DFT results

ZrGeSeS₃ (Cmc2₁), at 600 K; r²SCAN+rVV10; lattice thermal conductivity within one 100 nm grain (a) 7.8 W/(m K); lattice thermal conductivity within one 100 nm grain (b) 0.46 W/(m K); lattice thermal conductivity within one 100 nm grain (c) 1.9 W/(m K)
RuTaO₄ (I4₁md); r²SCAN; magnetic moment 0.17 μB/atom
FeCrO₃ (R3̄); r²SCAN+U; vibrational free energy (50 K) 73 meV/atom; vibrational free energy (100 K) 72 meV/atom; vibrational free energy (200 K) 67 meV/atom; vibrational free energy (298 K) 54 meV/atom; vibrational free energy (600 K) -19 meV/atom; vibrational free energy (1000 K) -170 meV/atom
BaCuAsS₄ (I4̄); r²SCAN+rVV10 and r²SCAN; strongest Raman line 358 cm-1; strongest Raman line percent of area 50; strongest Raman line efficiency 19000 ×10⁻⁹ per cm per sr; total Raman efficiency 38000 ×10⁻⁹ per cm per sr; mean electronic permittivity 6.37
SrMg₂(PO₄)₂ (P3̄); r²SCAN; static dielectric constant 7.0
Ag₂CoGaF₇ weberite; r²SCAN+U and HSE06 (remark: has imaginary modes); electronic permittivity 2.46; refractive index 1.57; birefringence 0.010; reflectance below the gap 0.049; electronic polarisability 11.4 Å³ per formula unit; highest polar longitudinal frequency 586 cm-1
Li₁₃P₄N₁₀Cl₃ (Fm3̄m); r²SCAN (remark: has imaginary modes); most imaginary phonon frequency -48 cm-1; highest phonon frequency 1177 cm-1
WMoSe₄ (P3̄m1); r²SCAN+rVV10 (remark: without LO-TO splitting); highest zone-center phonon 355 cm-1
monoclinic Li₂Fe(SO₄)₂; r²SCAN+U; rms displacement along one axis at 0 K (Li) 0.086 Å; rms displacement along one axis at 0 K (Fe) 0.045 Å; rms displacement along one axis at 0 K (S) 0.042 Å; rms displacement along one axis at 0 K (O) 0.062 Å
Ga₂TeS₄ (I4/m); r²SCAN and r²SCAN+rVV10; static dielectric constant 16.6
Sr(IO₃)₂·H₂O (C2/c); r²SCAN; electron Frohlich coupling 4.36; electron polaron binding 164 meV; hole Frohlich coupling 9.02; mean longitudinal polar phonon 35 meV
BaScSe₂F (P4/mmm), hole carriers; r²SCAN + SOC; highest power factor over relaxation time (300 K) 7.3 ×10¹⁰ W/(m K² s); highest power factor over relaxation time (600 K) 27 ×10¹⁰ W/(m K² s); highest power factor over relaxation time (900 K) 52 ×10¹⁰ W/(m K² s)